DFT results

Within DFT-r2SCAN, BaLa2Mg2In2 [No. 166] is found to have a calculated band gap of 0.00 eV.
Within DFT-HSE06, Ag2B2SeS3 [No. 5] is found to have a calculated least direct gap of 2.90 eV and a calculated band gap with spin-orbit coupling of 2.71 eV.
Sr2Pt3CuSn4 [No. 115] was studied in DFT-r2SCAN, where its nearest neighbours (Cu–Sn) equals 2.66 Å, its nearest neighbours (Pt–Sn) equals 2.66 Å and its nearest neighbours (Sr–Pt) equals 3.48 Å.
Within DFT-r2SCAN, sodium sulphide (Na2S) [No. 194] is found to have an elastic constant (C11) of 58.1 GPa, an elastic constant (C12) of 49.4 GPa, an elastic constant (C13) of 15.4 GPa, an elastic constant (C33) of 34.9 GPa and an elastic constant (C44) of 21.4 GPa.
Ta2FeB2 [No. 127] was studied in DFT-r2SCAN, where its states at Fermi level with spin-orbit coupling equals 0.32 per eV per atom and its cohesive energy with spin-orbit coupling equals 7.12 eV/atom.
Within DFT-r2SCAN, Ti5VSb2 [P-4m2] is found to have a resistivity times mean free path along worst axis of 17.7 ×10⁻¹⁶ Ω m².
LiY5Mo2O12 [Cm] was studied in r2SCAN+U, where its electron density of states mass equals 9.0 m_e, its effective density of conduction states at 300 K equals 6.7e+20 per cm³, its distance to the next conduction band of its spin equals 0.22 eV, its hole density of states mass equals 17 m_e, its effective density of valence states at 300 K equals 1.8e+21 per cm³ and its distance to the next valence band of its spin equals 0.05 eV.
La3Ni7Al2 [R-3m] was studied in DFT-r2SCAN, where its plasma frequency equals 2.79 eV, its rms Fermi velocity equals 2.95 ×10⁵ m/s, its resistivity times mean free path equals 20.1 ×10⁻¹⁶ Ω m², its lowest plasma frequency equals 2.42 eV, its highest plasma frequency equals 3.42 eV and its resistivity times mean free path along best axis equals 13.1 ×10⁻¹⁶ Ω m².